DFT results

WC gives BiGa$_{6}$PO$_{14}$ (No. 160) (remark: doubtful: it includes the strain energy of another functional's geometry) an energy of mixing from Ga3PO7 and Ga3BiO7 in the R3m structure of 19.08 meV/atom.